Ti$_{2}$MoN$_{3}$ in #164 was studied in WC, where its DOS near E$_{F}$ (about ±0.2 eV) equals 0.513 states/eV per atom.